double perovskite Sr2AlTaO6 (Fm-3m), As substituting for O, 1 in 24 by HSE06 hybrid DFT (remark: doubtful: it includes the strain energy of another functional's geometry) -> ΔE_sub 9.74 eV
BaPdAg2Ga4 (No. 166), Li substitutional on Pd, 1 of 4 replaced by HSE06 hybrid DFT -> ΔE_sub 0.83 eV
Nb4Cu3 (No. 65), Fe substitutional on Cu, 1 of 12 replaced by DFT (PBEsol) -> ΔE_sub -0.08 eV
Sr3NBi (P63/mmc), S substituting for N, 1 in 6 by DFT (PBEsol) (remark: doubtful) -> ΔE_sub -1.24 eV
Sc2HfRh9 (No. 123), Zr substitutional on Sc, 1 of 8 replaced by r2SCAN meta-GGA -> ΔE_sub -0.33 eV
Sc4Pt2NiZn (No. 166), Zr substitutional on Sc (14-fold site), 1 of 16 replaced by mBEEF (remark: doubtful: it includes the strain energy of another functional's geometry) -> ΔE_sub 0.46 eV
Sn3O4 (No. 14), Te substitutional on Sn (3-fold site), 1 of 12 replaced by rVV10 -> ΔE_sub 2.85 eV
NaCl-type SnTe, Na substitutional on Sn, 1 of 16 replaced by HSE06 hybrid DFT (remark: doubtful) -> ΔE_sub -1.19 eV